First-principles data

crystal & space group & system & functional & remark & ¹⁷O A-tensor eigenvalue of smallest magnitude [MHz] & principal component of A(¹⁷O) with the second-largest magnitude [MHz] & principal component of A(¹⁷O) with the largest absolute value [MHz] & A_iso^core(¹⁷O) [MHz] \\
\hline
MgO & Fm-3m & S on O's site, charge +3, spin 1/2, about C1 symmetry, nucleus: O with 6 Mg at 2.08 to 2.17 Å, 3.35 Å from the atom with the most spin & HSE06 hybrid DFT & this charge is never the stable one & 1.33 & 1.35 & -6.99 & 2.22 \\